DFT results

Q: What does r²SCAN give for a Ti atom occupying a Ga lattice site in GaNaK$_2$As$_2$ (#15) (sublattice concentration 1/4)?
A: The substitution energy is -0.50 eV.